Formula; Space group; Functional; Result
MoSrKCl6; P-31c; r2SCAN+U+rVV10; "mean Bader charge (K) 0.87 e; mean Bader charge (Sr) 1.64 e; mean Bader charge (Mo) 1.76 e; mean Bader charge (Cl) -0.71 e"
YCeCl3; C2/m; r2SCAN+U; formation energy -2.17 eV per atom
NaH2PO2; C2/m; r²SCAN; r2SCAN gap without the coupling 5.75 eV
Ir2Sc2O7; Fd-3m; r²SCAN; "bulk over shear modulus 2.31; longitudinal sound speed 6.65 km/s; transverse sound speed 3.48 km/s; mean sound speed 3.90 km/s; Debye temperature 524 K; minimum lattice thermal conductivity 1.5 W/(m K)"